Formula  Space group  Case  Method  Remark  Defect formation energy [eV]
BiCa₂Pd₃  R-3m  neutral antisite Pd on the Bi sublattice (PdBi), 24-atom simulation cell, with respect to the elemental phases  r2SCAN+rVV10  doubtful  -0.30
Al₂Ga₆P₇Sb  P1  neutral antisite Ga on the P sublattice (GaP) (site 7 of 7), 32-atom simulation cell, with respect to the elemental phases  MACE-MPA-0+D3(BJ) (machine-learned potential)  -  1.75
Hf4NbCN4  R3m  neutral Hf vacancy (site 4 of 4), 30-atom cell, from the pure elements  r2SCAN+SOC  doubtful: it includes the strain energy of another functional's geometry  1.60
Nb₂O₈TiZn  P2  neutral antisite Ti on the Nb sublattice (TiNb) (6-fold site), 24-atom simulation cell, with respect to the elemental phases  hybrid DFT (HSE06)  doubtful: it includes the strain energy of another functional's geometry  1.48